Compound; Space group; System; Functional; Result
SrZn7O8; P3m1; constrained to the CaZn7O8 lattice; GGA-PBEsol; electron effective mass 0.17 m_e
Zr2IrRh3; R-3m; -; GGA-PBEsol; density of states within about 0.2 eV of the Fermi level 1.029 states/eV per atom